| Formula | Symmetry | Method | Largest lasting moment of a d shell in the paramagnet [μB] | Largest instantaneous moment of a d shell [μB] | Mass enhancement of the quasiparticles |
|---|---|---|---|---|---|
| Mn2CSb | P63/mmc, No. 194 | PBEsol+DMFT | 1.821 | 2.594 | 3.605 |
| Co4AgPd | P4/mmm, No. 123 | PBEsol+DMFT | 1.297 | 1.774 | 3.801 |